Simulation summary

Crystal; Space group; System; Method; Remark; Spin-up minus spin-down p occupation in the atom's PAW sphere [electrons]
alpha-Al₂O₃; No. 167; C on the O site adjacent to C on the Al site (CO–CAl), charge 0, spin 1/2, about C1 symmetry, nucleus: O with 1 C at 1.36 Å and 3 Al at 1.93 to 2.23 Å, 2.36 Å from the atom with the most spin; HSE06; -; 0.017
monoclinic HfO₂; -; Lu on the Hf site (LuHf), charge 0, spin 1/2, about C1 symmetry, nucleus: O with 3 Hf at 2.04 to 2.20 Å, 2.69 Å from the atom with the most spin; HSE06; a lower, rearranged state exists; 0.057
wurtzite AlN; P63mc; Li on Al's site next to S on N's site, charge +1, spin 1, about Cs symmetry, nucleus: N with 3 Al at 1.89 to 1.93 Å and 1 Li at 2.10 Å, with the most spin, mean of 2 alike; HSE06; -; 0.501
beta-Ga₂O₃; No. 12; Zr on the Ga site adjacent to Li on the Ga site (ZrGa–LiGa), charge +1, spin 1, on the Ga site with 4 O at a mean 1.84 Å and the Ga site with 6 O at a mean 2.00 Å, about C1 symmetry, nucleus: O with 3 Ga at 1.86 to 2.00 Å, 4.95 Å from the atom with the most spin; HSE06; -; 0.105
monoclinic ZrO₂; No. 14; Ta on the Zr site adjacent to Al on the Zr site (TaZr–AlZr), charge +1, spin 1/2, about C1 symmetry, nucleus: O with 3 Zr at 2.04 to 2.18 Å, 2.98 Å from the atom with the most spin; HSE06; a lower, rearranged state exists; 0.017
wurtzite GaN; P63mc; Pt on Ga's site, charge +2, spin 1/2, about Cs symmetry, nucleus: N with 3 Ga at 1.97 to 2.02 Å and 1 Pt at 1.98 Å, 1.98 Å from the atom with the most spin, mean of 2 alike; HSE06; -; 0.131